DFT results

the gas-phase ion-pair formation e⁻ + MoF5(OH) → MoF5⁺ + OH⁻ + e⁻ | B2GP-PLYP-D3(BJ)//ωB97X-D3(BJ) (remark: not checked against measurements) | thermodynamic threshold (T = 0 K): 11.17 eV